Simulation summary

## SiH-covered Ni/Si-terminated NiSi(111), cell cross-section 1.16 nm^2
rev-vdW-DF2 results
eΦ at an adsorbate coverage of 0.9 per nm²: 4.88 eV
mean Bader charge per adsorbate at 0.9 per nm²: 0.06 e
eΦ at an adsorbate coverage of 2.6 per nm²: 4.74 eV
mean Bader charge per adsorbate at 2.6 per nm²: 0.07 e
eΦ at an adsorbate coverage of 7.8 per nm²: 4.50 eV
mean Bader charge per adsorbate at 7.8 per nm²: 0.06 e

## N-covered W(110) surface (atomic N adlayer), cell cross-section 1.14 nm^2
rev-vdW-DF2 results
eΦ at an adsorbate coverage of 0.9 per nm²: 5.08 eV
mean Bader charge per adsorbate at 0.9 per nm²: -1.29 e
eΦ at an adsorbate coverage of 5.3 per nm²: 5.28 eV
mean Bader charge per adsorbate at 5.3 per nm²: -1.30 e
eΦ at an adsorbate coverage of 7.0 per nm²: 5.27 eV
mean Bader charge per adsorbate at 7.0 per nm²: -1.31 e

## bare Mo(110), inhibitor layer of butylamine (bound by BuNH2 → C4H10N* + ½ H2), 1.54 nm² cell, 0.7 molecules per nm²
r²SCAN+rVV10 results
work function: 4.19 eV

## one hafnium atom on an unsupported, defect-free monolayer of 1T-TiS2, adatom at its adsorption site, supercell with 48 sheet atoms
r²SCAN+rVV10 results
Φ (atom side): 4.88 eV

## bare Al(111) following bromine adsorption, 1.2 × 10¹⁴ cm⁻² Br added, 0.83 nm^2 surface supercell
RPBE//r²SCAN+rVV10 results
remark: r2SCAN+rVV10 missed its lab check on level shifts
work function: 4.63 eV
modification-induced work function change, ΔΦ: 0.61 eV

## RuAl (space group Pm-3m), free-standing 1.48 nm thick (110) film, 7 atomic layers
RPBE on rescaled r²SCAN geometries results
remark: this method missed its lab check on elements' work functions
work function: 4.57 eV

## PtSi (space group Pnma), free-standing 0.56 nm thick (100) film, 8 atomic layers, both faces Si-terminated and cut 0.96 Å above the next Pt layer
PBEsol on rescaled r²SCAN geometries results
remark: this method missed its lab check on elements' work functions
work function: 5.14 eV

## adlayer of hfac on Ru(0001), 1.59 nm² cell, hfac: hexafluoroacetylacetonate
rev-vdW-DF2 results
eΦ at an adsorbate coverage of 0.6 per nm²: 5.46 eV
mean Bader charge per adsorbate at 0.6 per nm²: -1.41 e
eΦ at an adsorbate coverage of 1.3 per nm²: 5.59 eV
mean Bader charge per adsorbate at 1.3 per nm²: -1.37 e
eΦ at an adsorbate coverage of 1.9 per nm²: 5.71 eV
mean Bader charge per adsorbate at 1.9 per nm²: -1.34 e

## PtAl (space group P213), free-standing 1.69 nm thick (111) film, 24 atomic layers, unlike faces with the top one Pt-terminated and cut 0.87 Å above the next Al layer
DFT (r2SCAN) results
remark: this method missed its lab check on elements' work functions
work function Φ averaged over both faces: 4.73 eV

## pseudomorphic Pd/Pt(100), overlayer coverage Θ = 1 monolayer
r²SCAN+rVV10 results
work function: 5.09 eV
shortest distance between the first layer and substrate Pt atoms: 2.74 Å
Bader atomic charge averaged over the first layer: 0.02 e
unsigned Hirshfeld spin moment per atom in the outermost layer: 0.13 Bohr magnetons
d-band center (εd) of the topmost layer relative to EF: -1.90 eV

## pseudomorphic Ni on Au(111), 1 monolayer
r²SCAN+rVV10 results
remark: the program warned about an electronic state
work function: 5.00 eV
shortest distance between the first layer and substrate Au atoms: 2.60 Å
Bader atomic charge averaged over the first layer: 0.18 e
unsigned Hirshfeld spin moment per atom in the outermost layer: 0.87 Bohr magnetons
d-band center (εd) of the topmost layer relative to EF: -1.51 eV

## an adlayer of atomic H on Si-terminated tetragonal MoSi2(112), 1.24 nm² cell
rev-vdW-DF2 results
remark: the surface itself rearranges
eΦ at an adsorbate coverage of 14.5 per nm²: 4.79 eV
mean Bader charge per adsorbate at 14.5 per nm²: -0.56 e
eΦ at an adsorbate coverage of 16.9 per nm²: 4.35 eV
mean Bader charge per adsorbate at 16.9 per nm²: -0.54 e
eΦ at an adsorbate coverage of 19.4 per nm²: 4.85 eV
mean Bader charge per adsorbate at 19.4 per nm²: -0.55 e